Calculated properties

bare Co(0001), surface Co atom (bonded to 9 Co, and to O and C of the adsorbate; level with the adsorbate-free surface's top heavy atom; one of 2 alike) beside the adsorbed product of the step Mo(CO)6 → Mo(CO)5* + CO*, coverage 1.19 per nm² by PBEsol ΔSCF on r2SCAN+rVV10 geometries (remark: its lab check passed, but had no case like this; its calibration, in a metal, may not carry over; the product may have lower forms; about the mean of a spin-split line) → BE(Co 2p3/2) relative to the Fermi edge with single-line experimental calibration 778.26 eV